Calculated properties

Formula & Space group & Case & Theory & Remark & Formation energy relative to the most stable Cu site in the extreme Co-rich limit, where a native defect has zero formation energy [eV] & Formation energy relative to the most stable Cu site in the extreme Si-rich limit, where a native defect has zero formation energy [eV] & E_f − E_f,min for Cu sites at mid-range chemical potentials [eV] \\
\hline
CoSi2 & Fm-3m & added Cu atom, having taken the site of one Co, which it pushed off & PBEsol & not checked against measurements & 0.13 & 0.98 & 0.55 \\